Computed values

A sheet of Y2OBr2 (C2/m) (1 layer) was studied in r²SCAN, where its ionisation energy equals 4.3 eV.

Within HISS, the (100) surface of Cu2SiSe3 (Cmc21) (5.7 Å film) is found to have an ionisation energy of 6.1 eV.